Ge3 N4 O2 Si1 [P1, no. 1], selenium dopant on a nitrogen site (site 2 of 4), site fraction 1/12 | LAK (remark: doubtful: it includes the strain energy of another functional's geometry) | substitution energy 4.5 eV
C1 N1 Ti2 [P4/mmm, no. 123], selenium dopant on a carbon site, site fraction 1/8 | MACE-MPA-0 (machine-learned potential) | substitution energy 2.7 eV
defect chalcopyrite mercury gallium selenide, antimony dopant on a selenium site, site fraction 1/20 | DFT (PBEsol) | substitution energy 1.8 eV
In1 Li1 O1 Te1 [Pmm2, no. 25], tin dopant on an indium site, site fraction 1/8 | DFT-LDA | substitution energy 0.1 eV